* rhombohedral Ti2Co3Ir3 (#166): r²SCAN second-order elastic constant C33 533.7 GPa, second-order elastic constant C44 127.8 GPa, Poisson's ratio from the Hill-averaged bulk and shear moduli 0.267, vL (polycrystal) 5.920 km s⁻¹, polycrystalline transverse sound velocity 3.339 km s⁻¹, θD from elastic constants 471.2 K
* monoclinic Sc5SiSe2S3 (#12): GGA-PBEsol electronic DOS in a window of about ±0.4 eV centered on the Fermi energy 0.222 states/eV per atom, mixing enthalpy with respect to C2/m Sc5SiSe5 and C2/m Sc5SiS5 11.68 meV/atom